Task: estimate the r²SCAN result for ZnSc8Hf4Zr2N15 in I4/m, tetragonal.
Answer: width of the clear window above the lowest plasmon 0.60 eV, width of the hyperbolic range of photon energy 0.00 eV, chroma C* 46, lightness L* 39, redness a* 44 and yellowness b* -14

Q: What does r²SCAN+rVV10 give for Na2SnBi in P4/mmm?
A: The width of the clear window above the lowest plasmon is 0.04 eV, the width of the hyperbolic range of photon energy is 1.26 eV, the chroma C* is 3, the lightness L* is 87, the redness a* is 0.00 and the yellowness b* is -3.

Q: What does r²SCAN give for Li2Ca6Sc4O11 in P-3m1, trigonal?
A: The width of the clear window above the lowest plasmon is 0.00 eV, the width of the hyperbolic range of photon energy is 0.09 eV, the chroma C* is 34, the lightness L* is 34, the redness a* is 29 and the yellowness b* is 17.

Q: What does r²SCAN give for Ca8Pd in Fm-3m, cubic?
A: The width of the clear window above the lowest plasmon is 0.00 eV, the width of the hyperbolic range of photon energy is 0.00 eV, the chroma C* is 12, the lightness L* is 90, the redness a* is -3 and the yellowness b* is 11.

Q: What does r²SCAN give for Na2CrO2 in P-3m1, trigonal?
A: The width of the clear window above the lowest plasmon is 1.02 eV, the chroma C* is 48, the lightness L* is 54, the redness a* is 28, the yellowness b* is 40 and the least plasma energy over polarisations is 0.31 eV.

Task: estimate the r²SCAN+rVV10 result for Zr4Al5C7 in P63/mmc, hexagonal.
Answer: width of the clear window above the lowest plasmon 0.00 eV, width of the hyperbolic range of photon energy 0.86 eV, chroma C* 4, lightness L* 64, redness a* -2 and yellowness b* -4

Task: estimate the r²SCAN result for Cu7S3Cl4 in R3, rhombohedral.
Answer: width of the clear window above the lowest plasmon 0.33 eV, width of the hyperbolic range of photon energy 0.00 eV, chroma C* 19, lightness L* 36, redness a* -10 and yellowness b* 17

Q: What does r²SCAN give for Sn2SbO6 in P42/mnm, tetragonal?
A: The width of the clear window above the lowest plasmon is 0.33 eV, the width of the hyperbolic range of photon energy is 0.00 eV, the chroma C* is 21, the lightness L* is 41, the redness a* is 7 and the yellowness b* is 20.

Q: What does r²SCAN give for Li3MgCu2Si2 in P-4m2?
A: The width of the clear window above the lowest plasmon is 0.46 eV, the width of the hyperbolic range of photon energy is 0.00 eV, the chroma C* is 17, the lightness L* is 65, the redness a* is -6 and the yellowness b* is -15.

Q: What does r²SCAN give for Ga7N6 in R3m, rhombohedral?
A: The width of the clear window above the lowest plasmon is 0.00 eV, the width of the hyperbolic range of photon energy is 0.48 eV, the chroma C* is 3, the lightness L* is 51, the redness a* is -3 and the yellowness b* is -2.

Task: estimate the r²SCAN+rVV10 result for Ba3Bi2O in Cmcm, orthorhombic.
Answer: width of the clear window above the lowest plasmon 0.00 eV, width of the hyperbolic range of photon energy 1.58 eV, chroma C* 6, lightness L* 58, redness a* 5 and yellowness b* -3

Task: estimate the r²SCAN+rVV10 result for Li17Mg5Pd7Ge7Te4 in R3m, rhombohedral.
Answer: width of the clear window above the lowest plasmon 0.00 eV, width of the hyperbolic range of photon energy 0.07 eV, chroma C* 25, lightness L* 45, redness a* 15 and yellowness b* -20